Computed values

PBEsol predicts that a freestanding sheet of ZrSeTe has a density of states within about 0.2 eV of the Fermi energy of 0.223 states/eV per atom. PBE predicts that YCrCo4 [Immm] has a formation enthalpy of 0.02 eV/atom.